First-principles data

## one NO molecule on free-standing monolayer h-BN with a triangular nine-atom hole (six B and three N) whose 9 rim atoms each carry one H, TS geometry for crossing the membrane
RPBE-D3(0) on r2SCAN+rVV10 geometries results
total spin moment Ms: 1 Bohr magnetons

## tetragonal (P42/nmc) HfO2 co-doped with 12.5 at.% Gd and 12.5 at.% Nb (cation basis), zero external stress, random alloy modelled by one Hf24Gd4Nb4O64 SQS
r2SCAN+rVV10 results
remark: the tetragonal cell is distorted, and is tetragonal only on average
crystal density: 9.698 g/cm3
effective polar vibrational mode frequency: 221 cm⁻¹

## clean TiN(100), reaction GaMe3 → GaMe2* + Me* (GaMe3 = trimethylgallium), 10 Pa gas pressure, 1.16 nm² cell
transition-state theory on rev-vdW-DF2//r2SCAN+rVV10 results
remark: this method missed its lab check on sticking probabilities; the product can fall back, so it assumes a further step that takes 1 s; the saddle may be that of another motion; with estimated vibrations
lg(r_net / s⁻¹) per site, competing pathways excluded, T = 150 °C: -8.6
lg(r_net / s⁻¹) per site, competing pathways excluded, T = 250 °C: -9.8
lg(r_net / s⁻¹) per site, competing pathways excluded, T = 350 °C: -10.7
lg(r_net / s⁻¹) per site, competing pathways excluded, T = 450 °C: -11.2

## InP [F-43m], 1/2[1-10](111) slip, shuffle plane, 2% in-plane biaxial tension
r2SCAN meta-GGA results
remark: not checked against measurements
γus (normal and lateral relaxation): 950 mJ/m²
normalized displacement at the GSFE curve maximum, with sideways relaxation also allowed: 0.5

## ZrCl4 adsorbed on Ru(0001), with a full layer of H in fcc hollows, coverage 0.99 per nm², intact
r2SCAN+rVV10 results
minimum nonbonded Cl(ads)···Ru(surf) distance: 3.90 Å
maximum change in Zr–Cl bond length upon adsorption: 0.004 Å

## elementary step *BN → *B + *N on the Al-terminated (110) surface of Al3Ta
optB88-vdW//rev-vdW-DF2 results
remark: the same calculation in rev-vdW-DF2 missed its lab check
energy barrier for the surface reaction from the adsorbed initial state: 1.91 eV

## (100) 180° DW in the tetragonal phase of KNbO3, -3% epitaxial strain, polar axis along the film normal
r2SCAN meta-GGA results
remark: not checked against measurements; the path didn't fully converge
domain-wall migration barrier per unit area: 574.0 mJ/m²

## Rh [Fm-3m], (111)[11-2] shear with a fixed superimposed hydrostatic pressure of 8 GPa, other stresses relaxed to their hydrostatic values, stress and strain in excess of the hydrostatic preload
r2SCAN meta-GGA results
Cauchy shear stress at 1.4% shear strain: 2.16 GPa
Cauchy shear stress at 3.5% shear strain: 5.19 GPa
Cauchy shear stress at 7% shear strain: 9.44 GPa
Cauchy shear stress at 10.5% shear strain: 12.4 GPa
Cauchy shear stress at 12.2% shear strain: 13.3 GPa
Cauchy shear stress at 14% shear strain: 13.6 GPa